Calculated properties

A Zn atom (bonded to 4 O; 2.91 Å from the defect) at interstitial H (charge +1; as a hydroxyl; nearest metals In at 2.5 Å, In at 2.7 Å, In at 2.8 Å, Zn at 2.9 Å and Zn at 3.1 Å) in amorphous multicomponent oxide with In, Ga and Zn cations in a mole ratio of 2:1:3 was studied in r²SCAN (remark: such values missed their lab check; a learned potential made the glass), where its C_Q(⁶⁷Zn) equals 32.1 MHz and its quadrupolar asymmetry parameter η$_{Q}$ equals 0.22. Within LAK on r²SCAN geometries, a Zn atom (bonded to 4 O; 3.45 Å from the defect) at an O vacancy holding one H (charge +1; as H on metal; the missing O was bonded to 2 Ga and 1 Zn; nearest metals Ga at 1.8 Å, Ga at 2.7 Å, Zn at 3.0 Å, Zn at 3.5 Å and Ga at 3.6 Å) in amorphous GaZnO_x (Ga/Zn = 1/1) (remark: such values missed their lab check; a learned potential made the glass) is found to have a C_Q(⁶⁷Zn) of 16.8 MHz. Within r²SCAN, a Zn atom (bonded to 4 O at 1.93 to 2.13 Å) in amorphous Ga-Zn oxide (Ga:Zn = 1:2) (defect-free, quenched sample 4) (remark: such values missed their lab check; a learned potential made the glass) is found to have a C_Q(⁶⁷Zn) of 16.8 MHz and a quadrupolar asymmetry parameter η$_{Q}$ of 0.67. Within LAK on r²SCAN geometries, a Zn atom (bonded to 4 O; 3.56 Å from the defect) at an O vacancy holding one H (charge +1; as H on metal; the missing O was bonded to 4 Zn; nearest metals Zn at 1.9 Å, Zn at 2.0 Å, Zn at 2.2 Å, Zn at 2.3 Å and Zn at 2.7 Å) in amorphous In-Zn oxide (In:Zn = 1:5) (remark: such values missed their lab check; a learned potential made the glass) is found to have a C_Q(⁶⁷Zn) of 17.4 MHz. Within r²SCAN, a Zn atom (bonded to 5 O; 3.15 Å from the defect) at interstitial H (charge +1; as a hydroxyl; nearest metals Ga at 2.5 Å, In at 2.7 Å, Ga at 2.9 Å, In at 3.1 Å and Zn at 3.1 Å) in amorphous InGaZnO4 (cooled at 3 K/ps) (remark: such values missed their lab check; a learned potential made the glass) is found to have a C_Q(⁶⁷Zn) of -13.9 MHz and a quadrupolar asymmetry parameter η$_{Q}$ of 0.86. A Zn atom (bonded to 4 O at 1.92 to 2.04 Å) in amorphous InZnO_x (In/Zn = 1/2) (pristine, quenched model 5) was studied in r²SCAN (remark: such values missed their lab check; a learned potential made the glass), where its C_Q(⁶⁷Zn) equals 19.5 MHz and its quadrupolar asymmetry parameter η$_{Q}$ equals 0.70. Within LAK on r²SCAN geometries, a Zn atom (bonded to 3 O and 1 H; to 5 O without the defect; 1.70 Å from the defect) at interstitial H (charge -1; as H on metal; nearest metals Zn at 1.7 Å, Zn at 1.7 Å, Ga at 2.9 Å, Zn at 3.1 Å and Ga at 3.4 Å) in amorphous multicomponent oxide with In, Ga and Zn cations in a mole ratio of 1:3:6 (remark: such values missed their lab check; a learned potential made the glass; usually not the lowest form at this charge) is found to have a C_Q(⁶⁷Zn) of -22.0 MHz. Within HSE06 on r²SCAN geometries, a Zn atom (bonded to 4 O at 1.93 to 2.12 Å) (the lower in coupling of 2 such) in amorphous GaZnO_x (Ga/Zn = 1/5) (pristine, quenched model 5) (remark: such values missed their lab check; a learned potential made the glass) is found to have a C_Q(⁶⁷Zn) of -22.4 MHz. A Zn atom (bonded to 4 O and 1 H; to 4 O without the defect; 2.02 Å from the defect) at interstitial H (charge -1; as H on metal; nearest metals Zn at 1.6 Å, Zn at 1.7 Å, Zn at 2.0 Å, Zn at 2.6 Å and Zn at 3.4 Å) in amorphous InZnO_x (In/Zn = 1/3) was studied in HSE06 on r²SCAN geometries (remark: such values missed their lab check; a learned potential made the glass; usually not the lowest form at this charge), where its C_Q(⁶⁷Zn) equals 15.5 MHz. A Zn atom (bonded to 4 O at 1.94 to 2.14 Å) in amorphous InZnO_x (In/Zn = 2/1) (pristine, quenched model 5) was studied in HSE06 on r²SCAN geometries (remark: such values missed their lab check; a learned potential made the glass), where its C_Q(⁶⁷Zn) equals 32.3 MHz. Within LAK on r²SCAN geometries, a Zn atom (bonded to 4 O and 1 H; to 4 O without the defect; 1.99 Å from the defect) at an O vacancy with one H 2.8 Å away (charge -1; as H on metal; the missing O was bonded to 1 In, 1 Ga and 2 Zn; the metals nearest to the vacant site are Ga at 1.5 Å, In at 1.8 Å, Zn at 2.7 Å, Zn at 2.9 Å and Zn at 3.0 Å) in amorphous multicomponent oxide with In, Ga and Zn cations in a mole ratio of 3:1:2 (remark: such values missed their lab check; a learned potential made the glass; it may ionize in a larger cell; metals trap two of the electrons, and in HSE06 such forms are almost never as stable as charge +1; the sign means little, as η is near 1) is found to have a C_Q(⁶⁷Zn) of 10.1 MHz. Within HSE06 on r²SCAN geometries, a Zn atom (bonded to 5 O; to 4 O without the defect; 3.34 Å from the defect) at an O vacancy (charge +2; the missing O was bonded to 2 In and 2 Zn; nearest metals In at 2.1 Å, In at 2.2 Å, Zn at 2.4 Å, Zn at 2.7 Å and Zn at 3.3 Å) in amorphous InZnO_x (In/Zn = 1/1) (remark: such values missed their lab check; a learned potential made the glass) is found to have a C_Q(⁶⁷Zn) of 16.3 MHz. Within HSE06 on r²SCAN geometries, a Zn atom (bonded to 5 O; 3.86 Å from the defect) at interstitial H (charge +1; as a hydroxyl; nearest metals In at 2.3 Å, In at 2.5 Å, In at 2.6 Å, Zn at 2.7 Å and In at 2.8 Å) in amorphous multicomponent oxide with In, Ga and Zn cations in a mole ratio of 3:2:1 (remark: such values missed their lab check; a learned potential made the glass) is found to have a C_Q(⁶⁷Zn) of 29.9 MHz. Within r²SCAN, a Zn atom (bonded to 5 O at 1.93 to 2.46 Å) in amorphous Ga-Zn oxide (Ga:Zn = 2:1) (defect-free, quenched sample 7) (remark: such values missed their lab check; a learned potential made the glass) is found to have a C_Q(⁶⁷Zn) of -14.5 MHz and a quadrupolar asymmetry parameter η$_{Q}$ of 0.35.